Computed values

At the r2SCAN on HSE06 geometries level, the Be_C-Cᵢ complex in diamond (carbon) (charge -1, spin 1/2, about C1 symmetry, nucleus: C with 4 C at 1.44 to 1.57 Å, 2.26 Å from the atom with the most spin) (remark: this charge is never the stable one) shows a net unpaired spin inside the atomic Voronoi polyhedron of 0.045 electrons.
At the PBEsol on HSE06 geometries level, the O_P-Va_In complex in indium monophosphide (charge -1, spin 1/2, about Cs symmetry, nucleus: In with 4 P at 2.53 to 2.60 Å, 6.36 Å from the atom with the most spin, mean of 2 alike) shows a net unpaired spin inside the atomic Voronoi polyhedron of 0.010 electrons.
At the DD-PBE0 on HSE06 geometries level, the Co_Zr defect in m-zirconium(IV) oxide (charge 0, spin 5/2, about C1 symmetry, nucleus: Co with 6 O at 1.84 to 2.15 Å, part of the defect and with the most spin) shows a net unpaired spin inside the atomic Voronoi polyhedron of 3.165 electrons.
According to HSE06 hybrid DFT, the Ag_Sn defect in cassiterite (tin(IV) oxide) (charge 0, spin 1/2, about C2h symmetry, nucleus: Sn with 6 O at 2.02 to 2.07 Å, 3.74 Å from the atom with the most spin, mean of 2 alike) has a net unpaired spin inside the atomic Voronoi polyhedron of 0.000 electrons, a s-projected spin magnetization within the atom's PAW sphere of -0.002 electrons, a d-orbital spin population in the atom's PAW sphere of 0.003 electrons and a f-electron spin density integrated over the atomic PAW sphere of 0.001 electrons.